DFT results

Formula	Case	Method	Remark	Result
surface reaction CH3CHCHC_ads → CH3CCHC_ads + H_ads on CoSi(100), Co/Si termination	-	optB88-vdW//rev-vdW-DF2	the same calculation in rev-vdW-DF2 missed its lab check	activation energy from the adsorbed reactant 0.81 eV
reaction MeCpH* → (MeCp)* + H* on Pt(111)	MeCpH: 1-methylcyclopentadiene	rev-vdW-DF2	this method missed its lab check	activation energy from the adsorbed reactant 0.70 eV; apparent activation energy relative to the gas-phase reactant -1.72 eV
reaction Ru(PhEt)(chd)* → Ru(chd)* + PhEt* on Ru(0001)	PhEt: ethylbenzene, chd: 1,3-cyclohexadiene	r²SCAN+rVV10//rev-vdW-DF2	the same calculation in rev-vdW-DF2 missed its lab check; the path may rise further; only an estimate, as no saddle converged	activation energy from the adsorbed reactant 1.47 eV; apparent activation energy relative to the gas-phase reactant -0.92 eV
OCHNCHO(a) → CHNCHO(a) + O(a) on the Cu(111) facet	-	rev-vdW-DF2	this method missed its lab check	activation energy from the adsorbed reactant 2.29 eV
reaction Ti(N(CH3)2)(Cp)* → Ti(Cp)* + N(CH3)2* on N/Ti-terminated TiN(100)	-	RPBE//rev-vdW-DF2	the saddle has no imaginary mode on a rigid slab	activation energy from the adsorbed reactant 1.51 eV
reaction Ti(CH3)CpCl2* → TiCpCl2* + CH3* on Al-terminated Al3Ti(110)	-	rev-vdW-DF2	this method missed its lab check; the barrier may be far too high, as the path may not begin at the reactant's lowest pose; only an estimate, as no saddle converged	activation energy from the adsorbed reactant 0.38 eV
ligand dissociation (Al(CH3CH(CH2)CH3)3F* → Al(CH3CH(CH2)CH3)2F* + CH3CH(CH2)CH3*) on the Al termination of Al3Ta(110)	-	r²SCAN+rVV10//rev-vdW-DF2	the same calculation in rev-vdW-DF2 missed its lab check; the barrier may be too low, as DFT didn't follow the whole path	activation energy from the adsorbed reactant 0.63 eV
N(CH3)2(a) → CH3NCH2(a) + H(a) on the Mo(321) facet	-	optB88-vdW//rev-vdW-DF2	the same calculation in rev-vdW-DF2 missed its lab check	activation energy from the adsorbed reactant 0.56 eV
reaction MoH(Cp)* → Mo(Cp)* + H* on Si-terminated hexagonal MoSi2(10-11)	-	RPBE//rev-vdW-DF2	-	activation energy from the adsorbed reactant 0.69 eV
the reaction CH3CHO* → CH3CO* + H* on Al-terminated RuAl(100)	-	RPBE//rev-vdW-DF2	-	activation energy from the adsorbed reactant 0.68 eV; apparent activation energy relative to the gas-phase reactant -0.36 eV
surface reaction SiClF3_ads → SiF3_ads + Cl_ads on NiSi(111), Ni/Si termination	-	optB88-vdW//rev-vdW-DF2	the same calculation in rev-vdW-DF2 missed its lab check	activation energy from the adsorbed reactant 0.50 eV; apparent activation energy relative to the gas-phase reactant 0.13 eV
reaction Hf(N(CH3)2)2(NH)* → Hf(HN(CH3)2)(N(CH3)2)N* on Hf/N-terminated HfN(100)	-	r²SCAN+rVV10//rev-vdW-DF2	the same calculation in rev-vdW-DF2 missed its lab check; the program warned about an electronic state	activation energy from the adsorbed reactant 2.05 eV
the reaction Al(CH3)(Cp)* → Al(Cp)* + CH3* on Al/Sc-terminated Al3Sc(111)	-	optB88-vdW//rev-vdW-DF2	the same calculation in rev-vdW-DF2 missed its lab check	activation energy from the adsorbed reactant 0.73 eV
splitting of CHNCH2CH2N* into NCH2CH2N* + CH* on the mixed aluminum/nickel-terminated NiAl(110) surface	-	rev-vdW-DF2	this method missed its lab check	activation energy from the adsorbed reactant 1.04 eV
elementary step *OH → *H + *O on Ir(111)	-	rev-vdW-DF2	this method missed its lab check	activation energy from the adsorbed reactant 0.92 eV
the reaction SiF2I2* → SiFI2* + F* on Si-terminated NiSi2(111)	-	rev-vdW-DF2	this method missed its lab check; only an estimate, as no saddle converged	activation energy from the adsorbed reactant 0.44 eV; apparent activation energy relative to the gas-phase reactant -0.05 eV